Simulation summary

Task: estimate the DFT (r2SCAN) result for Al2CTe (I-42d, #122).
Answer: shear modulus 60 GPa and Young's modulus (Y) 148 GPa

Q: What does DFT (r2SCAN) give for Cu2Li2SiTe3Se (Cm, #8)?
A: The shear modulus is 24 GPa and the Young's modulus (Y) is 61 GPa.

Task: estimate the DFT (r2SCAN) result for Ni3Mn (P63/mmc, #194).
Answer: shear modulus 81 GPa and Young's modulus (Y) 213 GPa

Task: estimate the DFT (r2SCAN) result for rhombohedral zinc orthogermanate.
Answer: shear modulus 30 GPa and Young's modulus (Y) 83 GPa

Task: estimate the r2SCAN+rVV10 result for Ni3CsGe2Si2 (R-3m, #166).
Answer: shear modulus 29 GPa and Young's modulus (Y) 71 GPa

Q: What does DFT (r2SCAN) give for Ba4Nb12O19 (I4/mmm)?
A: The shear modulus is 105 GPa and the Young's modulus (Y) is 266 GPa.

Task: estimate the DFT (r2SCAN) result for ordered Ta0.75Nb0.25N (P-62m, #189).
Answer: shear modulus 195 GPa and Young's modulus (Y) 487 GPa

Q: What does DFT (r2SCAN) give for Be4CdTe5 (I-4m2, #119)?
A: The shear modulus is 32 GPa and the Young's modulus (Y) is 81 GPa.